First-principles data

Calculations on a (001) film of AgSnMnTe3 (about 9 Å thick (on the ordered crystal's own axes), with Se for the outermost Te) with DFT-LDA yield a vacuum work function of 5.11 eV.

With MS-B86bl, we obtain for the (11-20) surface of SrAg2Zn in R3m (6.8 Å film) (remark: doubtful: it includes the strain energy of another functional's geometry) a specific surface energy of 0.68 J m⁻².

With SevenNet-l3i5 (machine-learned potential), we obtain for the (110) surface of RuNbO4 in I41md (4.8 Å film) a specific surface energy of 0.98 J m⁻².

With HSE06 hybrid DFT, we obtain for Mg<sub>4</sub>IrCu<sub>2</sub> in R-3m an average DOS within approximately ±0.2 eV of the Fermi level of 0.365 states/eV per atom.

Calculations on bismuth at the tin position (BiSn) (3-fold site) in Sn<sub>2</sub>Ge<sub>4</sub>SeTe<sub>5</sub> in P3m1 (substituted fraction x = 1/6) with r2SCAN meta-GGA (remark: doubtful: it includes the strain energy of another functional's geometry) yield an energy of substitution of 0.86 eV.

Calculations on tantalum at the scandium position (TaSc) in ScTe in P6<sub>3</sub>/mmc (substituted fraction x = 1/16) with r2SCAN+SOC (remark: doubtful: it includes the strain energy of another functional's geometry) yield an energy of substitution of 3.49 eV.

With PET-OMAD-S (machine-learned potential), we obtain for Ca2Sn2AsP in P4mm an elastic stiffness coefficient c<sub>44</sub> of 9.06 GPa, a ν (Hill average) of 0.313, a polycrystalline P-wave velocity of 3.982 km/s, an aggregate shear-wave velocity V<sub>S</sub> of 2.078 km/s and an elastic Debye temperature θ<sub>D</sub> of 234.6 K.

Calculations on Ni<sub>3</sub>GeSi<sub>2</sub> in P2<sub>1</sub>/m with rev-vdW-DF2 (remark: doubtful: it includes the strain energy of another functional's geometry) yield a ΔE<sub>f</sub> of -0.35 eV per atom.

Calculations on the (11-20) facet of TiNbCAs in P-3m1 (thickness t = 8.1 Å) with DFT (PBEsol) yield a vacuum work function of 4.14 eV.

Calculations on a sheet of LaH<sub>2</sub>Cl in R-3m (1 monolayer) with HSE06+D3 yield a calculated band-gap energy of 3.18 eV.

Calculations on the neutral arsenic vacancy (VAs) (site 8 of 8) in In<sub>3</sub>Ga<sub>5</sub>As<sub>8</sub> in P1 (32-atom simulation cell, with respect to the elemental phases) with HSE06 hybrid DFT (remark: doubtful: it includes the strain energy of another functional's geometry) yield a formation enthalpy of 3.21 eV.

With PET-OMat-S (machine-learned potential), we obtain for BaCaCdSb<sub>2</sub> in Cmc2<sub>1</sub> a bulk modulus K of 33 GPa.

With DFT (PBEsol), we obtain for the neutral magnesium vacancy (VMg) in MgLa<sub>2</sub>Pd<sub>2</sub> in P4/mbm (30-atom simulation cell, with respect to the elemental phases) a formation enthalpy of 1.48 eV.

Calculations on TaRuPt2 in P4/mmm with HSE06 hybrid DFT yield an average DOS within approximately ±0.4 eV of the Fermi level of 0.435 states/eV per atom.

Calculations on the (10-10) facet of IrF<sub>3</sub> in R-3c (thickness t = 5.7 Å) with HSEsol yield a calculated smallest direct gap of 1.542 eV.

Calculations on bromine at the fluorine position (BrF) in CsCl-type KF (substituted fraction x = 1/16) with DD-r2SCANH yield a calculated max. energy gap near E<sub>F</sub> of 10.18 eV and a calculated energy of the lowest unoccupied state relative to the highest occupied state of 10.18 eV. In experiments on undoped KF (Fm-3m), the band gap is 10.8 eV.

Calculations on a neutral palladium antisite on the nickel site (PdNi) (site 3 of 3) in PdNi<sub>3</sub>Se<sub>6</sub> in R3 (30-atom simulation cell, with respect to the elemental phases) with HSE06 hybrid DFT (remark: doubtful: it includes the strain energy of another functional's geometry) yield a formation enthalpy of -0.08 eV.

Calculations on the (010) facet of Ti<sub>5</sub>V<sub>3</sub>C<sub>2</sub>N<sub>2</sub> in Cm (thickness t = 6.8 Å) with DFT (PBEsol) yield a specific surface energy of 2.65 J m⁻².

Calculations on V2GaC in P63/mmc with rev-vdW-DF2 yield an average DOS within approximately ±0.4 eV of the Fermi level of 0.587 states/eV per atom.

With r2SCAN meta-GGA, we obtain for Ir substituting for Ru in La2RuCo3 in P63/mmc (1 in 6) a lattice parameter along the a axis of 5.189 Å, a lattice constant c of 8.506 Å, a mean distance between the dopant and its 6 nearest neighbours of 2.579 Å and a change in average atomic volume of 0.029 %.

Calculations on a sheet of SbS<sub>2</sub> in C2/m (1 monolayer) with HSE06+D3 yield a cleavage energy of 0.27 J m⁻².

Calculations on the (100) surface of BaScSn in P4/nmm (7.4 Å film) with r2SCAN meta-GGA yield an average DOS within approximately ±0.2 eV of the Fermi level of 1.332 states/eV per atom.

Calculations on the (311) facet of CrIr<sub>3</sub> in Pm-3m (thickness t = 3.4 Å) with r2SCAN meta-GGA (remark: doubtful) yield a net magnetic moment μ of 0.49 μB per atom.

With HSE06 hybrid DFT, we obtain for Ta<sub>3</sub>Zn<sub>2</sub>N in P4<sub>1</sub>32 a calculated energy of the lowest unoccupied state relative to the highest occupied state of 0.000 eV.